Task: estimate the TASK on r²SCAN geometries result for tin-doped diamond (Fd-3m, 1.56% of C sites substituted, 2.8×10²¹ cm⁻³) (periodic neutral impurities, r2SCAN lattice of the undoped host, spin-orbit coupling neglected) (remark: not checked against measurements).
Answer: doping-induced shift of the lowest level of the split conduction band edge -0.084 eV, fraction of conduction-band-edge spectral weight in the lowest of the split levels 48 %, shift with doping of the next-to-lowest level of the split conduction band minimum (CBM) 0.051 eV and unfolded spectral weight of the second-lowest component of the split conduction band minimum 43 %